DFT results

Al<sub>5</sub>NiRu<sub>4</sub> (C2/m) by HSE12 → near-Fermi-level density of states (DOS, window half-width ≈ 0.4 eV) 0.239 states/eV per atom
Sc6HfZrO2 (Cm) by DFT-r2SCAN → K<sub>0</sub> 91 GPa
(100)-oriented SnCu<sub>3</sub> surface (I4/mmm), thickness t = 5.7 Å by DFT-PBEsol → vacuum work function 4.58 eV
Zn<sub>4</sub>KP<sub>3</sub> (R-3m), P-site Se (6-fold site), 1 in every 12 substituted by DFT-r2SCAN → substitution energy E<sub>sub</sub> -0.04 eV